First-principles data

According to r²SCAN+U, the Zn5Ni24VO30 (111) surface (C2/m) has an E_surf of 1.46 J m-2.
According to BEEF-vdW, RbGd2H2S2 (R-3m) (compare: mixture) has a formation energy calculated with the BEEF-vdW functional of -1.328 eV/atom, a formation energy uncertainty from the BEEF-vdW ensemble of 0.131 eV/atom, an ensemble uncertainty of the reaction energy for formation from the competing phases of 4 meV/atom and a share of ensemble functionals that energetically favor it over the mixture of competing phases of 0.00 %.